{"compound": "orthorhombic lanthanum iodide (LaI3)", "space_group": "Cmcm", "method": "MACE-MPA-0+D3(BJ) (machine-learned potential)", "energy of formation [eV/atom]": -1.9, "measured": "formation enthalpy -700 kJ/mol (orthorhombic)"}
{"compound": "Mg2Pd5Al", "space_group": "Pbam", "system": "(100) surface, 5.4 Å film", "method": "DFT-HSE06", "density of states within about 0.2 eV of the Fermi level [states/eV per atom]": 0.279}
{"compound": "orthorhombic dicalcium cuprate (Ca2CuO3)", "space_group": "Immm", "system": "P_Cu, 1 in 5", "method": "DFT-r2SCAN", "lattice constant a [Å]": 3.344, "lattice constant b [Å]": 3.710, "lattice constant c [Å]": 12.30, "mean distance from the doped site to its 4 nearest neighbours [Å]": 1.867, "change in volume per atom [%]": 2.624}
{"compound": "TiFe3Al2", "space_group": "P4/mmm", "method": "HISS", "calculated band gap [eV]": 0.0}